Computed values

compound  case  method  remark  result
reaction [Ru(H2O)6]³⁺ + C4H4O6²⁻ ⇌ [Ru(C4H4O6)(H2O)4]⁺ + 2 H2O in aqueous solution  ligand, in any protonation state: L-tartrate  ωB97M-V/SMD//B3LYP-D4 with 12 explicit outer waters  this method missed its lab check; the method's mean absolute error on like measurements is 1.8 log units  log10 of the binding constant at 25 °C 11.4; standard Gibbs energy of reaction at 25 °C -65.2 kJ/mol
aqueous complexation reaction [VOF(H2O)4]⁺ + F⁻ = [VOF2(H2O)3]⁰ + H2O  -  LC-ωPBE-D3(BJ)/SMD//B3LYP-D4 with no outer waters  the same calculation in ωB97M-V/SMD missed its lab check; the method's mean absolute error on like measurements is 8.8 log units  log10 of the binding constant at 25 °C 17.9
reaction [Mn(H2O)6]²⁺ + C3H4N2 ⇌ [Mn(C3H4N2)(H2O)5]²⁺ + H2O in aqueous solution  ligand, in any protonation state: pyrazole  PBE0-D3(BJ)/SMD//B3LYP-D4 with no outer waters  the same calculation in ωB97M-V/SMD missed its lab check; the method's mean absolute error on like measurements is 8.8 log units  log10 of the binding constant at 25 °C 1.9
displacement of one H2O from [Cr(HO2)(H2O)5]²⁺(aq) by HO2⁻(aq) to form [Cr(HO2)2(H2O)4]⁺(aq)  ligand, in any protonation state: peroxide  ωB97M-V/SMD//B3LYP-D4 with no outer waters  this method missed its lab check; the method's mean absolute error on like measurements is 8.1 log units  log10 of the binding constant at 25 °C 18.5; standard Gibbs energy of reaction at 25 °C -105.7 kJ/mol
aqueous binding of C3H2O4²⁻ to [Ba(H2O)9]²⁺ yielding [Ba(C3H2O4)(H2O)6] + 3 H2O  ligand, in any protonation state: malonate  ωB97M-V/SMD//B3LYP-D4 with 12 explicit outer waters  this method missed its lab check; the method's mean absolute error on like measurements is 1.8 log units  log10 of the binding constant at 25 °C 0.9; standard Gibbs energy of reaction at 25 °C -5.4 kJ/mol
reaction [Cu(H2O)4]⁺ + C4H5NO4²⁻ ⇌ [Cu(C4H5NO4)(H2O)]⁻ + 3 H2O in aqueous solution  ligand, in any protonation state: L-aspartate  ωB97M-V/SMD//B3LYP-D4 with 12 explicit outer waters plus a DLPNO-CCSD(T) correction found without them  the same calculation in ωB97M-V/SMD missed its lab check; the method's mean absolute error on like measurements is 2.3 log units  log10 of the binding constant at 25 °C 12.1
reaction [Ru(H2O)6]³⁺ + C2O4²⁻ ⇌ [Ru(C2O4)(H2O)4]⁺ + 2 H2O in aqueous solution  ligand, in any protonation state: oxalate  ωB97M-V/C-PCM//B3LYP-D4 with no outer waters  the same calculation in ωB97M-V/SMD missed its lab check  log10 of the binding constant at 25 °C 40.3
the aqueous equilibrium [TiF(H2O)5]³⁺ + F⁻ ⇌ [TiF2(H2O)4]²⁺ + H2O  -  ωB97M-V/SMD//B3LYP-D4 with 12 explicit outer waters  this method missed its lab check; the method's mean absolute error on like measurements is 1.8 log units  log10 of the binding constant at 25 °C 10.8; standard Gibbs energy of reaction at 25 °C -61.9 kJ/mol
[Ru(H2O)6]^3+ + NO2^- <=> [Ru(NO2)(H2O)5]^2+ + H2O (aqueous)  ligand, in any protonation state: nitrite  ωB97M-V/C-PCM//B3LYP-D4 with no outer waters  the same calculation in ωB97M-V/SMD missed its lab check  log10 of the binding constant at 25 °C 21.5
binding of H2P2O7²⁻ to [Ni(H2O)6]²⁺ yielding [Ni(H2P2O7)(H2O)5] + H2O in aqueous solution  ligand, in any protonation state: pyrophosphate  PBE0-D3(BJ)/SMD//B3LYP-D4 with no outer waters  the same calculation in ωB97M-V/SMD missed its lab check; the method's mean absolute error on like measurements is 8.8 log units  log10 of the binding constant at 25 °C 12.3
aqueous equilibrium [AgCl2]⁻ + Cl⁻ ⇌ [AgCl3]²⁻  -  LC-ωPBE-D3(BJ)/SMD//B3LYP-D4 with no outer waters  the same calculation in ωB97M-V/SMD missed its lab check; the method's mean absolute error on like measurements is 8.8 log units  log10 of the binding constant at 25 °C -0.5
displacement of one H2O from [Mg(H2O)6]²⁺(aq) by H3SiO4⁻(aq) to form [Mg(H3SiO4)(H2O)5]⁺(aq)  ligand, in any protonation state: silicate  LC-ωPBE-D3(BJ)/SMD//B3LYP-D4 with no outer waters  the same calculation in ωB97M-V/SMD missed its lab check; the method's mean absolute error on like measurements is 8.8 log units  log10 of the binding constant at 25 °C 8.0
aqueous equilibrium [Bi(H2O)8]³⁺ + C6H5N3 ⇌ [Bi(C6H5N3)(H2O)8]³⁺  ligand, in any protonation state: benzotriazole  ωB97M-V/SMD//B3LYP-D4 with no outer waters  this method missed its lab check; the method's mean absolute error on like measurements is 8.1 log units  log10 of the binding constant at 25 °C -2.5; standard Gibbs energy of reaction at 25 °C 14.4 kJ/mol
aqueous equilibrium [Ru(H2O)6]³⁺ + C6H6NO6³⁻ ⇌ [Ru(C6H6NO6)(H2O)2] + 4 H2O  ligand, in any protonation state: nitrilotriacetate  PBE0-D3(BJ)/SMD//B3LYP-D4 with 12 explicit outer waters  the same calculation in ωB97M-V/SMD missed its lab check; the method's mean absolute error on like measurements is 2.2 log units  log10 of the binding constant at 25 °C 29.6
replacement of H2O in [SbF3(H2O)2] by F⁻ to form [SbF4(H2O)]⁻ in aqueous solution  -  ωB97M-V/SMD//B3LYP-D4 with 12 explicit outer waters plus a DLPNO-CCSD(T) correction found without them  the same calculation in ωB97M-V/SMD missed its lab check; the method's mean absolute error on like measurements is 2.3 log units  log10 of the binding constant at 25 °C 3.7
aqueous-phase ligand exchange equilibrium [In(H2O)6]³⁺ + C3H4N2 ⇄ [In(C3H4N2)(H2O)5]³⁺ + H2O  ligand, in any protonation state: pyrazole  PBE0-D3(BJ)/SMD//B3LYP-D4 with no outer waters  the same calculation in ωB97M-V/SMD missed its lab check; the method's mean absolute error on like measurements is 8.8 log units; a structure keeps a stray imaginary mode  log10 of the binding constant at 25 °C 3.6